DFT results

Calculations on Ru substituting for Ir in Ir3In7 in Im-3m (1 in 12) with r2SCAN (remark: doubtful: the k-mesh, or the interpolation on it, may be too coarse) yield a substitution energy of 0.92 eV.